Computed values

According to r2SCAN+rVV10, a slab model of the orthorhombic Pca21 Hf0.5Zr0.5O2 (110) surface (free-standing, 8 cation layers) (polar axis c, Hf and Zr in alternate planes, with 1 × (3 O replaced by 2 N) on each face per 37 Å² cell) (remark: not checked against measurements) has a relative polar displacement (film center/bulk, along P_bulk) of 82 %, an absolute in-plane polar displacement of the cations with respect to the anions at mid-film of 0.237 Å and an abs. OOP polar displacement, cations vs. anions, film center of 0.011 Å.
According to r2SCAN+rVV10, a free-standing (010) film of 6 cation layers cut from polar orthorhombic (Pca21) HfO2 (polar axis c, with 2 NH3 taken up on each face per 26 Å² cell) (remark: not checked against measurements) has a relative polar displacement (film center/bulk, along P_bulk) of 108 %, an absolute in-plane polar displacement of the cations with respect to the anions at mid-film of 0.312 Å and an abs. OOP polar displacement, cations vs. anions, film center of 0.000 Å.